Calculated properties

orthorhombic HCN (Imm2) by DFT (r2SCAN) → maximum thickness-extensional electromechanical coupling k_t² 37.8 %, maximum longitudinal piezoelectric coefficient d_33 15.8 pC/N, piezoelectric coefficient e_33 along the direction of its maximum 0.89 C/m², maximum longitudinal piezoelectric voltage coefficient 420.3 mV m/N, hydrostatic charge constant (d_h) 18.6 pC/N, highest piezoelectric charge constant in shear 17.1 pC/N
LaZnGaO4 (I-4) by DFT (r2SCAN) → maximum thickness-extensional electromechanical coupling k_t² 6.2 %, maximum longitudinal piezoelectric coefficient d_33 17.1 pC/N, piezoelectric coefficient e_33 along the direction of its maximum 1.19 C/m², maximum longitudinal piezoelectric voltage coefficient 95.9 mV m/N, hydrostatic charge constant (d_h) 0.0 pC/N, highest piezoelectric charge constant in shear 34.1 pC/N
Ba4I6O (No. 186) by r2SCAN+rVV10 → maximum thickness-extensional electromechanical coupling k_t² 0.9 %, maximum longitudinal piezoelectric coefficient d_33 7.0 pC/N, piezoelectric coefficient e_33 along the direction of its maximum 0.16 C/m², maximum effective transverse piezoelectric coefficient e31,f 0.12 C/m², maximum longitudinal piezoelectric voltage coefficient 91.2 mV m/N, (e31,f²/ε)_max 0.2 GPa
BiGaO3 (No. 7) by DFT (r2SCAN) → maximum thickness-extensional electromechanical coupling k_t² 2.5 %, maximum longitudinal piezoelectric coefficient d_33 14.4 pC/N, piezoelectric coefficient e_33 along the direction of its maximum 0.58 C/m², maximum effective transverse piezoelectric coefficient e31,f 0.73 C/m², maximum longitudinal piezoelectric voltage coefficient 106.1 mV m/N, (e31,f²/ε)_max 5.0 GPa
CeHfO4 (No. 4) by DFT (r2SCAN) → maximum thickness-extensional electromechanical coupling k_t² 4.6 %, maximum longitudinal piezoelectric coefficient d_33 7.1 pC/N, piezoelectric coefficient e_33 along the direction of its maximum 2.15 C/m², maximum effective transverse piezoelectric coefficient e31,f 2.09 C/m², maximum longitudinal piezoelectric voltage coefficient 22.2 mV m/N, (e31,f²/ε)_max 14.2 GPa
Al5Mg3N12Si3Y (No. 1) by DFT (r2SCAN) → maximum thickness-extensional electromechanical coupling k_t² 8.6 %, maximum longitudinal piezoelectric coefficient d_33 7.6 pC/N, piezoelectric coefficient e_33 along the direction of its maximum 1.75 C/m², maximum effective transverse piezoelectric coefficient e31,f 1.38 C/m², maximum longitudinal piezoelectric voltage coefficient 62.9 mV m/N, (e31,f²/ε)_max 17.0 GPa
Br2Na5PS4 (No. 38) by r2SCAN+rVV10 → maximum thickness-extensional electromechanical coupling k_t² 18.7 %, piezoelectric coefficient e_33 along the direction of its maximum 0.65 C/m², maximum effective transverse piezoelectric coefficient e31,f 1.47 C/m², (e31,f²/ε)_max 16.0 GPa, hydrostatic charge constant (d_h) 8.0 pC/N, algebraically smallest principal piezoelectric strain constant under a polar-axis field -18.2 pC/N
CsI2O5F (Cm) by r2SCAN+rVV10 → maximum thickness-extensional electromechanical coupling k_t² 45.2 %, maximum longitudinal piezoelectric coefficient d_33 52.7 pC/N, piezoelectric coefficient e_33 along the direction of its maximum 2.07 C/m², maximum effective transverse piezoelectric coefficient e31,f 0.86 C/m², maximum longitudinal piezoelectric voltage coefficient 516.8 mV m/N, (e31,f²/ε)_max 6.3 GPa
GeLaO6Ta (No. 149) by DFT (r2SCAN) → maximum thickness-extensional electromechanical coupling k_t² 0.1 %, maximum longitudinal piezoelectric coefficient d_33 3.8 pC/N, piezoelectric coefficient e_33 along the direction of its maximum 0.21 C/m², maximum effective transverse piezoelectric coefficient e31,f 0.71 C/m², maximum longitudinal piezoelectric voltage coefficient 18.1 mV m/N, (e31,f²/ε)_max 2.5 GPa
hexagonal F6GeK2 (No. 186) by DFT (r2SCAN) → maximum thickness-extensional electromechanical coupling k_t² 0.6 %, maximum longitudinal piezoelectric coefficient d_33 1.9 pC/N, piezoelectric coefficient e_33 along the direction of its maximum 0.12 C/m², maximum effective transverse piezoelectric coefficient e31,f 0.07 C/m², maximum longitudinal piezoelectric voltage coefficient 35.5 mV m/N, (e31,f²/ε)_max 0.1 GPa
Cs3Ge3SbCl12 (R3m) by r2SCAN+rVV10 → maximum thickness-extensional electromechanical coupling k_t² 10.3 %, maximum longitudinal piezoelectric coefficient d_33 20.2 pC/N, piezoelectric coefficient e_33 along the direction of its maximum 0.57 C/m², maximum effective transverse piezoelectric coefficient e31,f 0.20 C/m², maximum longitudinal piezoelectric voltage coefficient 185.8 mV m/N, (e31,f²/ε)_max 0.4 GPa
Ba2Mg2S3Se (No. 8) by r2SCAN+rVV10 → maximum thickness-extensional electromechanical coupling k_t² 4.1 %, piezoelectric coefficient e_33 along the direction of its maximum 0.79 C/m², maximum effective transverse piezoelectric coefficient e31,f 1.12 C/m², (e31,f²/ε)_max 5.8 GPa, largest squared coupling factor of the thickness-shear mode 7.6 %
LiNa2Nb3O9 (No. 158) by DFT (r2SCAN) → maximum thickness-extensional electromechanical coupling k_t² 38.7 %, maximum longitudinal piezoelectric coefficient d_33 80.8 pC/N, piezoelectric coefficient e_33 along the direction of its maximum 5.56 C/m², maximum effective transverse piezoelectric coefficient e31,f 6.26 C/m², maximum longitudinal piezoelectric voltage coefficient 95.9 mV m/N, (e31,f²/ε)_max 58.6 GPa
rhombohedral O3PbZr (No. 160) by DFT (r2SCAN) → maximum thickness-extensional electromechanical coupling k_t² 16.8 %, maximum longitudinal piezoelectric coefficient d_33 33.5 pC/N, piezoelectric coefficient e_33 along the direction of its maximum 3.68 C/m², maximum longitudinal piezoelectric voltage coefficient 68.0 mV m/N, hydrostatic charge constant (d_h) 10.4 pC/N, highest piezoelectric charge constant in shear 73.1 pC/N
AgBiBr6Li2 (No. 5) by r2SCAN+rVV10 → maximum thickness-extensional electromechanical coupling k_t² 1.1 %, maximum longitudinal piezoelectric coefficient d_33 9.7 pC/N, piezoelectric coefficient e_33 along the direction of its maximum 0.19 C/m², maximum longitudinal piezoelectric voltage coefficient 94.0 mV m/N, hydrostatic charge constant (d_h) 8.0 pC/N, highest piezoelectric charge constant in shear 25.5 pC/N
wurtzite ClLi by DFT (r2SCAN) → maximum thickness-extensional electromechanical coupling k_t² 8.2 %, maximum longitudinal piezoelectric coefficient d_33 18.2 pC/N, piezoelectric coefficient e_33 along the direction of its maximum 0.38 C/m², maximum longitudinal piezoelectric voltage coefficient 354.1 mV m/N, hydrostatic charge constant (d_h) 0.8 pC/N, highest piezoelectric charge constant in shear 23.9 pC/N
Na3PS4 (I-43m) by r2SCAN+rVV10 → maximum thickness-extensional electromechanical coupling k_t² 29.6 %, piezoelectric coefficient e_33 along the direction of its maximum 1.11 C/m², hydrostatic charge constant (d_h) 0.0 pC/N, largest squared coupling factor of the thickness-shear mode 81.8 %
H4InKO4 (No. 5) by DFT (r2SCAN) → maximum thickness-extensional electromechanical coupling k_t² 2.4 %, maximum longitudinal piezoelectric coefficient d_33 7.5 pC/N, piezoelectric coefficient e_33 along the direction of its maximum 0.34 C/m², maximum longitudinal piezoelectric voltage coefficient 102.0 mV m/N, hydrostatic charge constant (d_h) 3.4 pC/N, highest piezoelectric charge constant in shear 19.0 pC/N
NaLiBr2 (Pmc21) by DFT (r2SCAN) → maximum thickness-extensional electromechanical coupling k_t² 14.4 %, maximum longitudinal piezoelectric coefficient d_33 61.9 pC/N, piezoelectric coefficient e_33 along the direction of its maximum 0.38 C/m², maximum longitudinal piezoelectric voltage coefficient 849.8 mV m/N, hydrostatic charge constant (d_h) 2.6 pC/N, highest piezoelectric charge constant in shear 81.7 pC/N
NaAlSe2 (I-42d) by DFT (r2SCAN) → maximum thickness-extensional electromechanical coupling k_t² 5.3 %, piezoelectric coefficient e_33 along the direction of its maximum 0.45 C/m²
K2O3Ti (No. 33) by r2SCAN+rVV10 → maximum thickness-extensional electromechanical coupling k_t² 2.7 %, maximum longitudinal piezoelectric coefficient d_33 9.5 pC/N, piezoelectric coefficient e_33 along the direction of its maximum 0.30 C/m², maximum effective transverse piezoelectric coefficient e31,f 0.34 C/m², maximum longitudinal piezoelectric voltage coefficient 139.4 mV m/N, (e31,f²/ε)_max 1.7 GPa
Ba2Br3CaI3 (No. 189) by r2SCAN+rVV10 → maximum thickness-extensional electromechanical coupling k_t² 0.2 %, maximum longitudinal piezoelectric coefficient d_33 3.1 pC/N, piezoelectric coefficient e_33 along the direction of its maximum 0.10 C/m², maximum longitudinal piezoelectric voltage coefficient 32.7 mV m/N, hydrostatic charge constant (d_h) 0.0 pC/N, highest piezoelectric charge constant in shear 6.3 pC/N
ordered Zr0.75Ti0.25O2 (No. 1) by DFT (r2SCAN) → maximum thickness-extensional electromechanical coupling k_t² 3.7 %, maximum longitudinal piezoelectric coefficient d_33 8.8 pC/N, piezoelectric coefficient e_33 along the direction of its maximum 1.60 C/m², maximum effective transverse piezoelectric coefficient e31,f 1.61 C/m², maximum longitudinal piezoelectric voltage coefficient 38.3 mV m/N, (e31,f²/ε)_max 11.4 GPa
HNaO (No. 160) by DFT (r2SCAN) → maximum thickness-extensional electromechanical coupling k_t² 36.5 %, maximum longitudinal piezoelectric coefficient d_33 42.6 pC/N, piezoelectric coefficient e_33 along the direction of its maximum 0.84 C/m², maximum longitudinal piezoelectric voltage coefficient 447.0 mV m/N, hydrostatic charge constant (d_h) 30.4 pC/N, highest piezoelectric charge constant in shear 84.9 pC/N